Simulation summary

When Al<sub>2</sub>NbMo (P4/mmm) is calculated with DFT (PBEsol), the density of states within about 0.2 eV of the Fermi energy is 0.664 states/eV per atom, the average v<sub>F</sub> is 5.208 10⁵ m/s, the Drude plasma energy ħω_p averaged over directions is 6.713 eV, the intraband plasma frequency ω<sub>p</sub> (E ∥ ab) is 6.836 eV, the intraband plasma energy for polarisation parallel to the c axis is 6.461 eV and the ρ × λ (directional average) is 7.645 10⁻¹⁶ Ω m².
We ran DFT (PBEsol) on ZnAg<sub>2</sub>Sc<sub>3</sub> (P4/mmm) (on the lattice of Sc3Ni2Zn) and found that its density of states within about 0.2 eV of the Fermi energy is 0.822 states/eV per atom.
We ran DFT-LDA on Zr2AlIn (I4/mmm) (on the lattice of Zr2ZnIn) and found that its density of states within about 0.2 eV of the Fermi energy is 0.668 states/eV per atom and its average v<sub>F</sub> is 4.459 10⁵ m/s.
When SnInY<sub>6</sub>C<sub>2</sub> (Fm-3m) is calculated with DFT (PBEsol), the density of states within about 0.2 eV of the Fermi energy is 0.307 states/eV per atom, the G<sub>VRH</sub> is 69.00 GPa, the Hill-averaged Young's modulus is 163.7 GPa, the elastic modulus C<sub>11</sub> is 193.1 GPa, the elastic modulus C<sub>12</sub> is 33.81 GPa and the elastic modulus C<sub>44</sub> is 62.69 GPa.
We ran OFR2 on Sn2CGe (P63mc) (-2.4% biaxial strain in the (10-10) plane) and found that its density of states within about 0.2 eV of the Fermi energy is 0.170 states/eV per atom.
When Pd<sub>3</sub>AgTa<sub>6</sub> (Amm2) (on the lattice of Ta6AgAu3) is calculated with HSE06 hybrid DFT, the density of states within about 0.2 eV of the Fermi energy is 0.484 states/eV per atom.
We ran DFT (PBEsol) on Pd2Ni (I4/mmm) (+2% uniaxial strain along [001]) and found that its density of states within about 0.2 eV of the Fermi energy is 1.553 states/eV per atom, its average v<sub>F</sub> is 2.884 10⁵ m/s, its spin polarization near E<sub>F</sub> is -69.83 %, its largest on-site spin moment is 0.863 Bohr magnetons, its strain energy is 1.815 meV/atom and its uniaxial stress σ (positive in tension) is 2.222 GPa.
We ran DFT (PBEsol) on Y<sub>4</sub>AsS<sub>3</sub> (I4/mmm) and found that its density of states within about 0.2 eV of the Fermi energy is 0.396 states/eV per atom, its G<sub>VRH</sub> is 53.25 GPa, its Hill-averaged Young's modulus is 135.1 GPa, its elastic modulus C<sub>11</sub> is 239.9 GPa, its elastic modulus C<sub>12</sub> is 26.11 GPa and its elastic modulus C<sub>13</sub> is 25.36 GPa.
When NiV<sub>5</sub> (Cmmm) (at 1.5 GPa) is calculated with HISS, the density of states within about 0.2 eV of the Fermi energy is 0.744 states/eV per atom.
We ran DFT (PBEsol) on TiY<sub>3</sub>N<sub>4</sub> (Cmmm) and found that its density of states within about 0.2 eV of the Fermi energy is 0.191 states/eV per atom, its G<sub>VRH</sub> is 141.0 GPa, its Hill-averaged Young's modulus is 340.5 GPa, its Hill-averaged Poisson ratio is 0.207, its longitudinal acoustic velocity (polycrystalline average) is 7.989 km s⁻¹ and its polycrystalline transverse sound velocity is 4.854 km s⁻¹.
When NiCu3Ag2 (P-3m1) (+1% uniaxial strain along [0001]) is calculated with OFR2, the density of states within about 0.2 eV of the Fermi energy is 0.463 states/eV per atom, the strain energy is 0.748 meV/atom and the uniaxial stress σ (positive in tension) is 1.751 GPa.
We ran DFT-LDA on CoTiSi (P4/nmm) (at 5 GPa) and found that its density of states within about 0.2 eV of the Fermi energy is 0.805 states/eV per atom.